DFT results

r²SCAN+rVV10 predicts that Se4SnZr (space group Imm2, orthorhombic) (at 300 K) has a median speed (heat carriers along the worst direction) of 1.3 km/s and a median lifetime (heat carriers along the worst direction) of 37 ps.
r²SCAN+rVV10 predicts that Al3AsSe3 (space group Cm, monoclinic) (at 600 K) has a median speed (heat carriers along the best direction) of 1.7 km/s and a median lifetime (heat carriers along the best direction) of 8.6 ps.
r²SCAN+U predicts that GeMnO6Te (space group P-31c, trigonal) (at 300 K) has a median speed (heat carriers along the best direction) of 2.9 km/s and a median lifetime (heat carriers along the best direction) of 12 ps.
DFT (r2SCAN) predicts that LaP5 (space group P21/m, monoclinic) (at 600 K) has a median speed (heat carriers along the best direction) of 1.9 km/s and a median lifetime (heat carriers along the best direction) of 2.8 ps.
DFT (r2SCAN) predicts that CuLuO3 (space group Pnma, orthorhombic) (at 300 K) has a median speed (heat carriers along the best direction) of 2.3 km/s and a median lifetime (heat carriers along the best direction) of 9.7 ps.
r²SCAN+rVV10 gives CrGeS3 (space group P21/m) (at 600 K) a median speed (heat carriers along the best direction) of 2.6 km/s and a median lifetime (heat carriers along the best direction) of 3.7 ps.
r²SCAN+rVV10 gives BrH2Sc (space group R-3m, rhombohedral) (at 300 K) a median speed (heat carriers along the worst direction) of 1.9 km/s and a median lifetime (heat carriers along the worst direction) of 49 ps.
r²SCAN+rVV10 predicts that Ba2HfS2Te2 (space group I4/mmm, tetragonal) (at 300 K) has a median speed (heat carriers along the best direction) of 1.7 km/s and a median lifetime (heat carriers along the best direction) of 10 ps.
r²SCAN+rVV10 predicts that HfS3Sn (space group Pnma, orthorhombic) (at 300 K) has a median speed (heat carriers along the best direction) of 1.6 km/s and a median lifetime (heat carriers along the best direction) of 7.3 ps.
r²SCAN+U gives BaMnO6Te (space group P312, trigonal) (at 600 K) a median speed (heat carriers along the worst direction) of 1.9 km/s and a median lifetime (heat carriers along the worst direction) of 7.0 ps.
DFT (r2SCAN) predicts that α-Nd2S3 (at 300 K) has a median speed (heat carriers along the worst direction) of 1.9 km/s and a median lifetime (heat carriers along the worst direction) of 11 ps.
r²SCAN+rVV10 predicts that orthorhombic SeSn (space group Pnma, orthorhombic) (at 300 K) has a median speed (heat carriers along the worst direction) of 1.0 km/s and a median lifetime (heat carriers along the worst direction) of 12 ps.
r²SCAN+rVV10 gives MgCdTe2 (space group Amm2) (at 300 K) a median speed (heat carriers along the best direction) of 1.2 km/s and a median lifetime (heat carriers along the best direction) of 28 ps.
r²SCAN+U predicts that Cu2NiSiO5 (space group C2/m) (at 300 K) has a median speed (heat carriers along the worst direction) of 2.3 km/s and a median lifetime (heat carriers along the worst direction) of 17 ps.
r²SCAN+rVV10 gives CrHf3Se8 (space group R-3m, rhombohedral) (at 300 K) a median speed (heat carriers along the best direction) of 1.9 km/s and a median lifetime (heat carriers along the best direction) of 30 ps.
DFT (r2SCAN) predicts that AgF4Sr (space group C2/m, monoclinic) (at 300 K) has a median speed (heat carriers along the worst direction) of 1.4 km/s and a median lifetime (heat carriers along the worst direction) of 8.8 ps.
r²SCAN+rVV10 predicts that O3Te (space group C2/m, monoclinic) (at 300 K) has a median speed (heat carriers along the best direction) of 3.7 km/s and a median lifetime (heat carriers along the best direction) of 34 ps.
DFT (r2SCAN) predicts that O4SrTb2 (space group Pnma, orthorhombic) (at 600 K) has a median speed (heat carriers along the best direction) of 2.0 km/s and a median lifetime (heat carriers along the best direction) of 2.2 ps.
DFT (r2SCAN) gives Ag2F8Mg (space group P21/c, monoclinic) (at 300 K) a median speed (heat carriers along the best direction) of 1.5 km/s and a median lifetime (heat carriers along the best direction) of 5.5 ps.
DFT (r2SCAN) predicts that Nb21S8 (space group I4/m) (at 600 K) has a median speed (heat carriers along the worst direction) of 2.5 km/s and a median lifetime (heat carriers along the worst direction) of 9.0 ps.
DFT (r2SCAN) predicts that AgAuSe4 (space group P2/c, monoclinic) (at 300 K) has a median speed (heat carriers along the best direction) of 1.3 km/s and a median lifetime (heat carriers along the best direction) of 22 ps.
r²SCAN+rVV10 gives In2Se5 (space group Cc, monoclinic) (at 300 K) a median speed (heat carriers along the best direction) of 1.0 km/s and a median lifetime (heat carriers along the best direction) of 7.8 ps.
DFT (r2SCAN) predicts that Cr5CsS8 (space group C2/m, monoclinic) (at 600 K) has a median speed (heat carriers along the worst direction) of 1.8 km/s and a median lifetime (heat carriers along the worst direction) of 10 ps.
DFT (r2SCAN) predicts that SrNb2O4 (space group Pbcm) (at 600 K) has a median speed (heat carriers along the best direction) of 2.9 km/s and a median lifetime (heat carriers along the best direction) of 4.3 ps.
r²SCAN+rVV10 predicts that Al2Ba2CaP4 (space group C2/m, monoclinic) (at 600 K) has a median speed (heat carriers along the best direction) of 1.8 km/s and a median lifetime (heat carriers along the best direction) of 3.4 ps.
r²SCAN+rVV10 predicts that K2S6Sc2Sn (space group C2/m, monoclinic) (at 600 K) has a median speed (heat carriers along the worst direction) of 1.7 km/s and a median lifetime (heat carriers along the worst direction) of 4.5 ps.
r²SCAN+U predicts that CaCrO7P2 (space group P-1, triclinic) (at 300 K) has a median speed (heat carriers along the best direction) of 2.5 km/s and a median lifetime (heat carriers along the best direction) of 3.6 ps.
r²SCAN+rVV10 predicts that 3R-MoSSe (space group R3m, rhombohedral) (at 300 K) has a median speed (heat carriers along the best direction) of 2.8 km/s and a median lifetime (heat carriers along the best direction) of 32 ps.
r²SCAN+rVV10 gives GaSbSe5Sr2 (space group Cmc21, orthorhombic) (at 600 K) a median speed (heat carriers along the worst direction) of 1.3 km/s and a median lifetime (heat carriers along the worst direction) of 4.6 ps.
DFT (r2SCAN) predicts that S2ScTl (space group P63/mmc, hexagonal) (at 300 K) has a median speed (heat carriers along the worst direction) of 2.2 km/s and a median lifetime (heat carriers along the worst direction) of 17 ps.
r²SCAN+rVV10 gives ISSm (space group R-3m, rhombohedral) (at 600 K) a median speed (heat carriers along the best direction) of 1.3 km/s and a median lifetime (heat carriers along the best direction) of 5.4 ps.
r²SCAN+U predicts that LiO8U3 (space group Amm2, orthorhombic) (at 600 K) has a median speed (heat carriers along the best direction) of 3.5 km/s and a median lifetime (heat carriers along the best direction) of 3.2 ps.